Calculations on substitutional O on the N site in beta-N4Si3 (on the N site with 3 Si neighbours at a mean 1.74 Å, net spin 1 μB at charge -2 and 0 μB at charge -3, in a metastable form at charge -2) with HSE06 (remark: it has rearranged away from the named sites; one charge is never the lowest (negative U); such values missed their lab check) yield an E(q = -2, Req of q = -3) − E(q = -2, Req of q = -2) of 0.93 eV, a Huang-Rhys parameter for charge state -2, from the relaxed geometry of charge state -3 of 15, an effective mode energy in charge state -2, one-dimensional -2/-3 configuration coordinate of 54 meV, an E(q = -3, Req of q = -2) − E(q = -3, Req of q = -3) of 0.95 eV, a Huang-Rhys parameter for charge state -3, from the relaxed geometry of charge state -2 of 14 and an effective mode energy in charge state -3, one-dimensional -2/-3 configuration coordinate of 58 meV. Calculations on the reaction MoCp2H2 → MoH(C5H5)2* + H* (MoCp2H2 = bis(cyclopentadienyl)dihydridomolybdenum) on bare tungsten(110) (1.13 nm² cell) with r2SCAN+rVV10 yield a Mo–H separation at the saddle point for the bond that breaks of 2.65 Å, a lower bound on the imaginary frequency of the transition state of 565 1/cm and a zero-point energy difference between the transition state and the separated reactants of -0.23 eV.